Calculated properties

* H-covered GaN(0001)-2×2 with N adatoms, neutral B atom on Ga's site, 1.05 nm² cell: r²SCAN+rVV10 (remark: includes a rearrangement of the surface; the dopant has lost some of that site's bonds) mean length of the B atom's bonds to the host (in the top atomic layer (a site that bears an adatom)) 1.51 Å